First-principles data

HLE17 run on SnCaBa2Te4 (space group P2/m, no. 10), cell parameters taken from Sr2CaSnTe4 finished: computed smallest direct gap = 2.318 eV
r2SCAN+rVV10 run on RhSn2 (space group Fm-3m), +2% biaxial strain in the (001) plane finished: computed band gap = 0.00 eV; vs experiment: unstrained RhSn2 (C16, I4/mcm): band gap 0 eV (a metal, no gap)